DFT results

DFT-PBEsol predicts that Sn₂AuSb₂ (space group C2/c) has a lattice parameter a of 12.00 Å, a lattice constant b of 6.420 Å, a length of lattice vector c of 6.624 Å, a ρ of 8.969 g/cm³, an average nearest-neighbor distance of 2.844 Å and a β angle of the conventional unit cell of 100.4 deg.